- bare Cu(111), one impact of a neutral 15 eV Ar atom, incident along the normal, aimed at a point 0.1 Å from the middle of the widest gap between the top atoms, on a line that passes 1.36 Å from Cu at the top and 1.47 Å from Cu at the top, slab at 0 K, at the moment of the greatest force on the projectile: r2SCAN molecular dynamics (remark: one trajectory, not a mean) force on the incident particle 18.1 eV/Å, projectile–nearest Cu distance 1.74 Å, instantaneous penetration depth of the projectile from the topmost host atom (negative above it) -0.92 Å, projectile kinetic energy 4.07 eV